Calculated properties

We ran DFT (r2SCAN) on NbZr4N5 [Immm, No. 71] and found that its cell volume per atom is 11.8 A^3/atom.

When Na2YS2F [Cmmm, No. 65] is calculated with DFT (PBEsol), the ΔHf is -1.98 eV/atom.

When Fe3CoNi8 [Pmmm, No. 47] (-3.6% biaxial strain in the (001) plane) is calculated with PW91, the N(E) within ~0.4 eV of EF is 0.770 states/eV per atom, the electron spin polarization in an energy window around EF is -55.24 % and the maximum spin magnetic moment on a single atom is 2.886 μB.

When Cd2ZnS2Se [P3m1, No. 156] is calculated with MS2 (remark: doubtful: it includes the strain energy of another functional's geometry), the ΔHf is -0.63 eV/atom.